DFT results

crystal; system; functional; cubic anharmonic force as a percentage of the harmonic force at classical thermal displacements; percentage contribution of four-phonon processes to the scattering of heat-carrying phonons; off-diagonal contribution to lattice thermal conductivity in percent
aeschynite-type CaTa2O6; at 600 K; DFT-r2SCAN; 19; 10; 24
C14 TaCo2; at 600 K; DFT-r2SCAN; 18; 14; 7